| crystal | case | theory | remark | result |
|---|---|---|---|---|
| low-cristobalite SiO2(101) with 4.9 single silanol groups per square nanometre | reaction O-SiH(NMe2)2* + H2O2 → O-Si(NMe2)2(OH)* + H2O (oxidant's insertion; following O-H* + SiH(NMe2)3 → O-SiH(NMe2)2* + HNMe2; the grafted Si is bonded to one O of the surface), 1.63 nm² cell | r2SCAN+rVV10 | not checked against measurements | adsorption energy of the reactant before it reacts (negative values mean binding) -0.76 eV; overall reaction energy, from separated reactants to separated products -4.67 eV; energy of reaction from isolated reactants to isolated products, at the best site identified -4.76 eV; E(adsorbed products) − E(separated reactants), before desorption -5.39 eV; product desorption energy 0.72 eV |
| chlorine-covered (110) surface of silicon | reaction AsH3(g) + Cl* → AsH2* + HCl(g) (exchange with a surface group; the two bonds swap partners) at a surface Si atom, 1.25 nm² cell | HSE06-D3(BJ)//r2SCAN+rVV10 | not checked against measurements; includes the strain of a crowded layer | ΔE_ads of the pre-reaction complex (negative when bound) -0.20 eV; energy of the separated products relative to the separated reactants 0.29 eV |
| non-crystalline Si3N4 with surface concentrations [NH2] = 4.3 nm⁻² and [NH] = 4.3 nm⁻² | etch step (*N)3Si(NH2) + HF(g) → (*N)2SiF(NH2) + *NH (HF breaking the Si-N back bond), at the Si that starts bonded to N at 1.72, N at 1.75, N at 1.77 and N at 1.77 Å, whose 1.77 Å bond breaks, 1.16 nm² cell | rev-vdW-DF2//r2SCAN+rVV10 | not checked against measurements; one patch of a glass that a learned potential made; one site of one small amorphous model; the surface is metastable, as it has a lower form | ΔE_ads prior to reaction (< 0 when bound) -0.97 eV |
| Si(001) surface with a 2×1 surface unit cell and Cl termination | reaction H2(g) + Cl* → H* + HCl(g) (exchange with a surface group; the two bonds swap partners) at a surface Ge atom next to Si, 2.36 nm² cell | HSE06-D3(BJ)//r2SCAN+rVV10 with a ωB97M-V cluster correction | not checked against measurements | adsorption energy of the reactant before it reacts (negative values mean binding) -0.04 eV |